Computed values

When substitutional nitrogen on the sulfur site (site 4 of 4) in Ta$_2$CuS$_4$ in P3m1 (1-in-16 replacement) is calculated with r2SCAN+D3(BJ), the a-axis length is 3.330 Å, the lattice parameter c is 12.56 Å, the mean separation between the doped site and its nearest neighbour (NN) is 1.938 Å and the per-atom volume change ΔV/V$_0$ is -1.472 %.
When a neutral Hg vacancy (next to 4 S) in Hg2Zn5S6Se in P1 (28-atom cell) is calculated with r2SCAN, the average nearest-neighbor outward relaxation at the defect site is -0.141 Å and the greatest distance moved by any host atom is 0.224 Å.
When neutral platinum on the titanium site (13-fold site) in Ti$_6$PtGe$_2$ in P$\bar{6}$2m (27-atom simulation cell) is calculated with r2SCAN, the density of states N(E) averaged over approximately E$_F$ ± 0.4 eV is 0.904 states/eV per atom.
We ran PBEsol on LaScCo$_2$GeSi in Imm2 (remark: doubtful: the cell and its end members may not have kept one structure) and found that its ΔH$_{mix}$ relative to La$_2$Co$_2$GeSi (P4mm) and Sc$_2$Co$_2$GeSi (P4mm) is 49.67 meV per atom.
When a Ca$_4$PdAg(110) slab in P4/mcc (10.4 Å slab) is calculated with HISS (remark: doubtful: it includes the strain energy of another functional's geometry), the surface energy is 0.56 J/m2.
We ran PBEsol on BaSr5Sn2Te8 in Amm2 and found that its electron effective mass m* is 0.38 m0.
We ran r2SCAN on NaAu$_3$Co$_4$O$_8$ in Imm2 (remark: doubtful: the cell and its end members may not have kept one structure) and found that its ΔH$_{mix}$ relative to AuCoO$_2$ (P63/mmc) and NaCoO$_2$ (P63/mmc) is 47.30 meV per atom.
When Te substituting for Br in a sheet of ScBr3 (1 in 24) is calculated with r2SCAN+rVV10 (remark: doubtful: it includes the strain energy of another functional's geometry), the substitution energy is 2.82 eV.
We ran LDA on InNiSn in F-43m and found that its density of states N(E) averaged over approximately E$_F$ ± 0.4 eV is 0.361 states/eV per atom.
We ran r2SCAN on a Pb$_2$SSe(001) slab in P4/nmm (12.3 Å slab) and found that its surface energy is 0.18 J/m2.
We ran r2SCAN+rVV10 on substitutional tungsten on the zirconium site (8-fold site) in Zr$_5$MnSb$_3$ in P6$_3$/mcm (1-in-20 replacement) and found that its substitution energy is 2.71 eV.
We ran PBEsol on substitutional oxygen on the nitrogen site (site 2 of 4) in NbW$_4$CN$_4$ in P3m1 (1-in-16 replacement) and found that its density of states N(E) averaged over approximately E$_F$ ± 0.4 eV is 0.321 states/eV per atom.
We ran vdW-DF3-opt2 on a CsGaH$_4$(100) slab in Pnma (14.8 Å slab) (remark: doubtful: the cells may differ in a second way, such as a distortion that only some of them made, so their differences needn't come from the stated change) and found that its theoretical direct gap E$_g$,dir is 4.459 eV.
We ran BEEF-vdW on a (010) film of Au3In5Sn (about 14 Å thick ({110} on the underlying cubic axes)) and found that its density of states N(E) averaged over approximately E$_F$ ± 0.2 eV is 0.396 states/eV per atom.
When AuCNS in C2/c is calculated with HSE06, the formation energy per atom is 0.26 eV per atom.
When substitutional tin on the arsenic site (next to 4 Al) in InAl$_3$As$_2$Sb$_2$ in P3m1 (1-in-8 replacement) is calculated with PBEsol, the theoretical ε(lowest unoccupied) − ε(highest occupied) is 0.000 eV.
When Y$_5$PdIn$_4$ in P4/mmm is calculated with PBEsol, the minimum optical phonon frequency ω$_{min}$ at the Γ point (imaginary modes negative) is 40.18 1/cm.
When Zr$_2$PtNi in Pmn2$_1$ is calculated with PBEsol, the transverse elastic wave velocity in the polycrystal is 2.018 km/s and the θ$_D$ from elastic constants is 261.2 K.
We ran PBEsol on RbNa2AsCl6 in R-3 (remark: doubtful) and found that its electron effective mass m* is 1.30 m0.
We ran r2SCAN+D3(BJ) on a two-dimensional crystal of LuHCl in R$\bar{3}$m (1 monolayer) and found that its density of states N(E) averaged over approximately E$_F$ ± 0.2 eV is 0.130 states/eV per atom.
We ran HSE06 on Zr$_2$V$_3$Ir in P6$_3$/mmc and found that its density of states N(E) averaged over approximately E$_F$ ± 0.4 eV is 0.602 states/eV per atom.
We ran mBEEF on substitutional lead on the indium site in TaNbIn in I4mm (1-in-9 replacement) (remark: doubtful: it includes the strain energy of another functional's geometry) and found that its substitution energy is 0.29 eV.
We ran LDA on a neutral vacancy on the barium sublattice (site 1 of 3) in Ba$_5$Ag$_2$Sn in Fmmm (32-atom simulation cell) and found that its density of states N(E) averaged over approximately E$_F$ ± 0.4 eV is 0.820 states/eV per atom.
We ran HSE06 on a neutral vacancy on the arsenic sublattice in YAsTe in P4/nmm (48-atom simulation cell, with respect to the elemental phases) (remark: doubtful: it includes the strain energy of another functional's geometry) and found that its defect formation energy is 1.11 eV.
When the neutral sulfur self-interstitial in Li$_2$SnS$_3$ in C2/c (24-atom simulation cell, with respect to the elemental phases) is calculated with PBEsol, the defect formation energy is 1.09 eV.
We ran mBEEF on the (010) surface of Cs4RhO4 in C2/m (13.2 Å film) and found that its valence band maximum below the vacuum level is 3.62 eV.
We ran HISS on a MnGaB(110) slab in Cmmm (11.1 Å slab) (remark: doubtful) and found that its vacuum work function is 4.45 eV.
We ran r2SCAN on LiIn2BiSe2 in I-4m2 and found that its mean atomic volume is 30.1 Å³ per atom.
When Ir$_2$PdSn$_4$ in R$\bar{3}$m is calculated with PBEsol, the mean atomic volume is 20.3 Å³ per atom.
We ran r2SCAN on Hf3ZrCN2 in R3m and found that its a-axis length is 3.236 Å and its lattice parameter c is 31.82 Å.
We ran HSE06 on Mg3CdGe2 in Pn-3m (remark: doubtful: it includes the strain energy of another functional's geometry) and found that its ΔH$_{mix}$ relative to Mg$_2$Ge (Fm$\bar{3}$m) and Cd$_2$Ge (Fm$\bar{3}$m) is -2.889 meV per atom.
When substitutional magnesium on the bismuth site in SrPd$_2$Bi in R$\bar{3}$m (1-in-8 replacement) is calculated with r2SCAN, the substitution energy is 0.10 eV.